Calculations on AuBe5-type Ni5Zr (F-43m, No. 216) (+2.4% biaxial (111) strain at constant perpendicular cell length) with EAM (force field) yield a strain energy of 14.91 meV per atom and a mean in-plane normal stress in the tension-positive convention of 7.773 GPa.

Calculations on WHf3O8 (Cmmm, No. 65) (-1.5% (001) biaxial strain) with PBE yield a strain energy of 6.034 meV per atom and a mean in-plane normal stress in the tension-positive convention of -4.874 GPa.

Calculations on InGaPSb (Pmm2) (-1.6% biaxial strain in the (001) plane) with CHGNet 0.3.0 (machine-learned potential) (remark: doubtful: it relaxed to a cell whose proportions differ from the given one's by over 8%) yield a strain energy of 1.414 meV per atom and a mean in-plane normal stress in the tension-positive convention of -0.465 GPa.

With PET-MAD-S 1.6 (machine-learned potential), we obtain for Al7Pt3 (Im-3m, No. 229) (-2% (110) biaxial strain) a strain energy of 8.182 meV per atom and a mean in-plane normal stress in the tension-positive convention of -3.956 GPa.

Calculations on MnO2 (Pnnm, No. 58) (ε_[001] = +2%, uniaxial) with MACE-MPA-0 (machine-learned potential) (remark: doubtful) yield a strain energy of 3.292 meV per atom and a uniaxial stress (tension positive) of 5.408 GPa.

Calculations on a two-dimensional crystal of GeSb2SeTe3 (biaxial in-plane strain ε = -2.4%) with PET-OMat-S (machine-learned potential) yield a strain energy of 6.090 meV per atom and an average in-plane stress (tensile positive) of -1.951 N/m.

Calculations on PbSiO3 (Pm-3m) (+4.5% shear strain between [001] and [110]) with PBEsol yield a strain energy of 13.13 meV per atom and a stress in shear of 9.214 GPa.

With PET-OMat-S (machine-learned potential), we obtain for ordered Sn0.25Si0.25Ge0.5 (C2/m, No. 12) (-2% (001) biaxial strain) a strain energy of 7.233 meV per atom and a mean in-plane normal stress in the tension-positive convention of -2.300 GPa.

Calculations on HgK4CS (R3m, No. 160) (+2% biaxial (0001) strain at constant perpendicular cell length) with PBE yield a strain energy of 3.902 meV per atom and a mean in-plane normal stress in the tension-positive convention of 0.972 GPa.

With CHGNet 0.3.0 (machine-learned potential), we obtain for a two-dimensional crystal of InBiSe3 (biaxial in-plane strain ε = +1.6%) a strain energy of 1.187 meV per atom and an average in-plane stress (tensile positive) of 0.378 N/m.

Calculations on NiCo5Fe6 (Cmmm, No. 65) (+0.5% (001) biaxial strain) with CHGNet 0.3.0 (machine-learned potential) (remark: doubtful: it relaxed to a cell whose proportions differ from the given one's by over 8%) yield a strain energy of 0.257 meV per atom and a mean in-plane normal stress in the tension-positive convention of 0.764 GPa.

Calculations on t-Te (ε_[11-20] = +2%, uniaxial) with LDA yield a strain energy of 1.010 meV per atom and a uniaxial stress (tension positive) of 0.633 GPa.

With Stillinger-Weber (force field), we obtain for a two-dimensional crystal of WTe2 (biaxial in-plane strain ε = +1.5%) a strain energy of 5.207 meV per atom and an average in-plane stress (tensile positive) of 1.465 N/m.

With PET-MAD-S 1.6 (machine-learned potential), we obtain for TiMoN2 (P-6m2) (-1% biaxial strain in the (0001) plane) a strain energy of 1.262 meV per atom and a mean in-plane normal stress in the tension-positive convention of -2.059 GPa.

With MACE-MPA-0 (machine-learned potential), we obtain for SnAlCu3Ag3 (Pm, No. 6) (+3.6% (001) biaxial strain) a strain energy of 7.501 meV per atom and a mean in-plane normal stress in the tension-positive convention of 2.421 GPa.

With PBE, we obtain for Ti3W3ZrHfSi8 (Pmm2, No. 25) (+2.4% (001) biaxial strain) (remark: doubtful) a strain energy of 14.31 meV per atom.

Calculations on ordered W0.75Mo0.25O3 (R-3, No. 148) (+1% (11-20) biaxial strain) with PET-OMAD-S (machine-learned potential) yield a strain energy of -1.247 meV per atom and a mean in-plane normal stress in the tension-positive convention of 1.089 GPa.

Calculations on cubic CdSe (F-43m, No. 216) (-1.5% (111) biaxial strain) with PET-OMat-S (machine-learned potential) yield a strain energy of 3.314 meV per atom and a mean in-plane normal stress in the tension-positive convention of -1.212 GPa.

With r2SCAN, we obtain for Sn2Ag3Cu3 (P4mm, No. 99) (-4.5% (001) biaxial strain) (remark: doubtful) a strain energy of 12.80 meV per atom.

Calculations on Au3RbPI (P3m1, No. 156) (+4.5% shear, axes [11-20] and [0001]) with PBEsol yield a strain energy of 2.023 meV per atom and a stress in shear of 0.466 GPa.

With MACE-MPA-0 (machine-learned potential), we obtain for La3Sc (Imm2) (-1.2% uniaxial strain along [010]) a strain energy of 0.947 meV per atom and a uniaxial stress (tension positive) of -0.761 GPa.

With PBEsol, we obtain for ordered SnS1.75Se0.25 (R3m, No. 160) (ε_[11-20] = -1.2%, uniaxial) a strain energy of 0.763 meV per atom and a uniaxial stress (tension positive) of -0.833 GPa.

With PET-OMat-S (machine-learned potential), we obtain for rock salt NaBr (+3% (001) biaxial strain) a strain energy of 5.677 meV per atom and a mean in-plane normal stress in the tension-positive convention of 0.995 GPa.

With vdW-DF-C09, we obtain for CdSb (Pbca, No. 61) (+1.5% (001) biaxial strain) a strain energy of 2.906 meV per atom and a mean in-plane normal stress in the tension-positive convention of 1.076 GPa.

Calculations on ordered In0.75Al0.25N (R3m, No. 160) (+1.6% biaxial (0001) strain at constant perpendicular cell length) with PBE yield a strain energy of 6.866 meV per atom and a mean in-plane normal stress in the tension-positive convention of 4.707 GPa.

With MACE-MPA-0 (machine-learned potential), we obtain for ordered Cd0.5Zn0.5SnO3 (R3, No. 146) (+2.25% uniaxial deformation along [0001], cell otherwise fixed) a strain energy of 3.033 meV per atom and a uniaxial stress (tension positive) of 3.282 GPa.

Calculations on Sn7MgO8 (I4mm, No. 107) (+5.4% shear, axes [100] and [001]) with PBE+D3(BJ) yield a strain energy of 2.873 meV per atom and a stress in shear of 0.975 GPa.

Calculations on ordered Cd0.5Hg0.5S (P-4m2, No. 115) (ε_[110] = +1%, uniaxial) with MACE-MPA-0 (machine-learned potential) yield a strain energy of 0.182 meV per atom and a uniaxial stress (tension positive) of 0.222 GPa.

Calculations on TiS3 (P21/m) (-0.75% biaxial strain in the (001) plane) with GFN1-xTB (tight binding) (remark: doubtful) yield a strain energy of 0.901 meV per atom and a mean in-plane normal stress in the tension-positive convention of -1.216 GPa.

With SevenNet-0 (machine-learned potential), we obtain for AlTb3 (Pm-3m, No. 221) (ε_[111] = -1%, uniaxial) a strain energy of 0.307 meV per atom and a uniaxial stress (tension positive) of -0.365 GPa.

With PET-OMat-S (machine-learned potential), we obtain for CCTO (Ti4Cu3CaO12) (+1.5% (111) biaxial strain) a strain energy of 4.993 meV per atom and a mean in-plane normal stress in the tension-positive convention of 5.045 GPa.

With SCAN, we obtain for anatase TiO2 (ε_[110] = -1%, uniaxial) a strain energy of 0.807 meV per atom and a uniaxial stress (tension positive) of -1.877 GPa.